First-principles data

Q: What does vdW-DF-cx give for Mg2MoWSe8 [C2] (remark: doubtful: the cell and its end members may not have kept one structure)?
A: The excess enthalpy over a mechanical mixture of C2/c MgWSe4 and C2/c MgMoSe4 is -0.263 meV/atom.